First-principles data

| compound | symmetry | system | method | remark | surface energy per unit area [J/m^2] |
|---|---|---|---|---|---|
| RuCuAl2 | Cmme | (110) surface, 4.3 Å film | PBE | doubtful: it includes the strain energy of another functional's geometry | 1.56 |